Crystal; Case; Method; Remark; Result
InAlP2 (space group P-4m2) in which Si replaces 3.12% of the In atoms (3.4×10²⁰ cm⁻³); ordered alloy supercell, periodic charge-neutral doping, pristine r2SCAN lattice constants, SOC not included; r2SCAN meta-GGA; "the same calculation in HSE06 missed its lab check; the sampled k-points may miss some valleys"; "EF − E_VBM 2.023 eV; m*_opt (electrons) 0.444 m_e; unscreened plasma energy ħω_p 1.03 eV"
rutile GeO2 (P42/mnm) with Cl on 1.04% of the O sites (7.5×10²⁰ cm⁻³); periodic array of neutral dopants, at the undoped r2SCAN lattice, no spin-orbit coupling; TASK on r2SCAN geometries; the same calculation in HSE06 missed its lab check; "EF − E_VBM 4.168 eV; blue shift of the absorption edge 0.947 eV; m*_opt (electrons) 0.439 m_e; unscreened plasma energy ħω_p 1.53 eV"
MgZnO2, Pmc2₁ phase, with 3.12% of O replaced by Cl (1.3 × 10^21 cm^-3); ordered alloy, periodic array of neutral dopants, site beside 2 Mg and 2 Zn, at the undoped r2SCAN lattice, site symmetry m, no spin-orbit coupling; HSE06 on r2SCAN geometries; "this method missed its lab check; another form is close in energy, and other methods may prefer it"; "EF − E_VBM 4.887 eV; blue shift of the absorption edge 1.058 eV; m*_opt (electrons) 0.480 m_e; unscreened plasma energy ħω_p 1.95 eV"
MgZnO2 (Pmc21) with Al on 6.25% of the Zn sites (1.3×10²¹ cm⁻³); ordered alloy, periodic array of neutral dopants, at the undoped r2SCAN lattice, no spin-orbit coupling; r2SCAN meta-GGA; the same calculation in HSE06 missed its lab check; "EF − E_VBM 3.729 eV; blue shift of the absorption edge 1.084 eV; m*_opt (electrons) 0.507 m_e; unscreened plasma energy ħω_p 1.90 eV"
lanthanum-doped c-SrTiO3 (Pm-3m) (La on 12.5% of Sr sites, 2.1×10²¹ La atoms per cm³); periodic dopants in charge state q = 0, undoped lattice parameters from r2SCAN, w/o SOC; HSE06 on r2SCAN geometries; "this method missed its lab check; forms that distort the whole host were lower"; "EF − E_VBM 3.737 eV; m*_opt (electrons) 0.730 m_e; unscreened plasma energy ħω_p 1.99 eV"
iodine-doped SnO2 (space group P42/mnm) with 3.12% of the oxygen substituted (1.7×10²¹ dopant atoms/cm³); q = 0 dopants in a periodic supercell, undoped-host r2SCAN lattice parameters, site symmetry Cs, scalar-relativistic; HSE06 on r2SCAN geometries; "this method missed its lab check; the host is distorted throughout the cell; another form is close in energy, and other methods may prefer it; the Fermi level is uncertain"; "EF − E_VBM 4.506 eV; blue shift of the absorption edge 1.915 eV"
Si3Ge (space group P-4m2) in which As replaces 1.04% of the Si atoms (3.8×10²⁰ cm⁻³); ordered (non-random) alloy, ordered array of neutral dopants, site adjacent to 2 Si and 2 Ge atoms, undoped-host r2SCAN cell, site point group C2v, SOC off; LAK on r2SCAN geometries; "the same calculation in HSE06 missed its lab check; another form is close in energy, and other methods may prefer it; the sampled k-points may miss some valleys"; "EF − E_VBM 1.177 eV; m*_opt (electrons) 0.452 m_e; unscreened plasma energy ħω_p 1.07 eV"
diamond (Fd-3m) with Sb on 1.56% of the C sites (2.8×10²¹ cm⁻³); periodic array of neutral dopants, at the undoped r2SCAN lattice, no spin-orbit coupling; HSE06 on r2SCAN geometries; "this method missed its lab check; the Fermi level is uncertain"; EF − E_VBM 5.281 eV
R3m InGaZnO4 with 11.1% of the Zn atoms replaced by B (1.4×10²¹ cm⁻³); crystalline, separate Ga and Zn layers, periodic dopants (q = 0, site sym. m), undoped r2SCAN cell, w/o SOC; LAK on r2SCAN geometries; "the same calculation in HSE06 missed its lab check; another form is close in energy, and other methods may prefer it"; "EF − E_VBM 3.287 eV; blue shift of the absorption edge 1.320 eV; m*_opt (electrons) 0.475 m_e; unscreened plasma energy ħω_p 1.99 eV"
Al:CdS in the wurtzite (P6₃mc) structure at [Al] = 2.8×10²⁰ cm⁻³, i.e. 1.39% of the Cd sites; neutral dopants in a periodic supercell, lattice constants fixed at the undoped r2SCAN+rVV10 values, without SOC; LAK on r2SCAN geometries; the same calculation in HSE06 missed its lab check; "EF − E_VBM 2.619 eV; blue shift of the absorption edge 0.707 eV; m*_opt (electrons) 0.318 m_e; unscreened plasma energy ħω_p 1.10 eV"
CdTe (F-43m) with Al on 6.25% of the Cd sites (9.0×10²⁰ cm⁻³); periodic array of neutral dopants, at the undoped r2SCAN+rVV10 lattice, no spin-orbit coupling; HSE06 on r2SCAN geometries; "this method missed its lab check; the sampled k-points may miss some valleys"; "EF − E_VBM 2.645 eV; blue shift of the absorption edge 1.240 eV; m*_opt (electrons) 0.361 m_e; unscreened plasma energy ħω_p 1.86 eV"
GaSb (F-43m) with Sn on 1.56% of the Ga sites (2.7×10²⁰ cm⁻³); periodic array of neutral dopants, at the undoped r2SCAN+rVV10 lattice, no spin-orbit coupling; r2SCAN meta-GGA; "the same calculation in HSE06 missed its lab check; the sampled k-points may miss some valleys"; "EF − E_VBM 0.915 eV; blue shift of the absorption edge 0.441 eV; m*_opt (electrons) 0.156 m_e; unscreened plasma energy ħω_p 1.56 eV"
MgZnO2 (Pmc21) with Al on 6.25% of the Mg sites (1.3×10²¹ cm⁻³); ordered alloy, periodic array of neutral dopants, at the undoped r2SCAN lattice, no spin-orbit coupling; r2SCAN meta-GGA; the same calculation in HSE06 missed its lab check; "EF − E_VBM 3.695 eV; blue shift of the absorption edge 1.049 eV; m*_opt (electrons) 0.508 m_e; unscreened plasma energy ħω_p 1.90 eV"
anatase TiO2:Cl (I41/amd) with Cl_O on 3.12% of O sites, 1.8×10²¹ cm⁻³; q = 0 dopants in a periodic supercell, undoped-host r2SCAN lattice parameters, site symmetry Cs, scalar-relativistic; TASK on r2SCAN geometries; "the same calculation in HSE06 missed its lab check; the Fermi level is uncertain"; EF − E_VBM 3.621 eV
Ta_Ti-doped cubic SrTiO3 (Pm-3m) at 3.7% Ti-site occupancy (6.2×10^20 cm^-3); periodic dopants in charge state q = 0, undoped lattice parameters from r2SCAN, w/o SOC; LAK on r2SCAN geometries; "the same calculation in HSE06 missed its lab check; forms that distort the whole host were lower"; "EF − E_VBM 2.675 eV; m*_opt (electrons) 0.744 m_e; unscreened plasma energy ħω_p 1.07 eV"
hafnium-doped InAs (F-43m) with a dopant concentration of 5.6×10²⁰ atoms/cm³ (3.12% of the indium replaced); neutral dopants in a periodic supercell, lattice constants fixed at the undoped r2SCAN+rVV10 values, without SOC; TASK on r2SCAN geometries; "the same calculation in HSE06 missed its lab check; the band is ill-defined, so it's taken as rigid; the sampled k-points may miss some valleys; dopant states pin the Fermi level, so the carrier count is an estimate"; "EF − E_VBM 1.756 eV; blue shift of the absorption edge 1.157 eV"
Sb-doped rutile GeO2 (P42/mnm) with 4.17% of the Ge sites substituted (1.5×10²¹ cm⁻³); periodic dopants in charge state q = 0, undoped lattice parameters from r2SCAN, w/o SOC; HSE06 on r2SCAN geometries; "this method missed its lab check; the Fermi level is uncertain"; "EF − E_VBM 4.851 eV; blue shift of the absorption edge 1.371 eV"
Ta-doped rutile GeO2 (P42/mnm) with 4.17% of the Ge sites substituted (1.5×10²¹ cm⁻³); periodic dopants in charge state q = 0, undoped lattice parameters from r2SCAN, w/o SOC; r2SCAN meta-GGA; "the same calculation in HSE06 missed its lab check; dopant states pin the Fermi level, so the carrier count is an estimate"; "EF − E_VBM 3.020 eV; blue shift of the absorption edge 0.621 eV"
anatase TiO2 (I41/amd) with Sb on 3.12% of the Ti sites (9.1×10²⁰ cm⁻³); periodic array of neutral dopants, at the undoped r2SCAN lattice, no spin-orbit coupling; r2SCAN meta-GGA; the same calculation in HSE06 missed its lab check; "EF − E_VBM 2.966 eV; m*_opt (electrons) 0.913 m_e; unscreened plasma energy ħω_p 1.17 eV"